First-principles data

DFT (PBEsol) run on 3C-silicon carbide (F4̄3m), silicon-site scandium, defect charge of -1 (remark: from a small supercell, whose images affect the defect strongly) finished: Sc–C distance to the 4 nearest C neighbors = 2.09 angstrom, Sc–C stretching force constant for the 4 nearest C neighbors = 11.1 eV/Å²